First-principles data

## gaseous SiF(NMe2)3, name: tris(dimethylamino)fluorosilane
binary-encounter-Bethe (BEB) theory on G0W0 levels//ωB97X-D3(BJ) results
remark: not checked against measurements
total electron-impact ionization cross section at 70 eV: 29.3 Å²
total electron-impact ionization cross section at 100 eV: 28.7 Å²
total electron-impact ionization cross section at 200 eV: 23.0 Å²
total electron-impact ionization cross section at 500 eV: 13.6 Å²
total electron-impact ionization cross section at 1000 eV: 8.27 Å²